Compound	Space group	Functional	Remark	E_form [eV per atom]	experiment
monoclinic NaN3	C2/m, #12	PET-OMat-S (machine-learned potential)	-	-0.2	NaN3 (R-3m): formation enthalpy 0.0563 eV/atom (298 K)
triclinic As4Te3SeCl4	P1, #1	PET-OMat-S+D3(BJ) (machine-learned potential)	-	-0.4	-
monoclinic NbAsP	C2/m, #12	r²SCAN	-	-0.7	-
rhombohedral InBPSb	R3m, #160	vdW-DF-cx	doubtful: it includes the strain energy of another functional's geometry	0.2	-
Sr2Pd2FeRuGe4	C222	vdW-DF2	doubtful	-0.5	-
trigonal Na2HfAs2	P-3m1, #164	PET-OMat-S (machine-learned potential)	-	-0.6	-
tetragonal Hf2Si	I4/mcm, #140	PBEsol	-	-0.8	formation enthalpy -190 kJ/mol, or -0.65 eV/atom (298 K)
Li2AgPS4	I-42m	HSE06	doubtful: it includes the strain energy of another functional's geometry	-0.8	-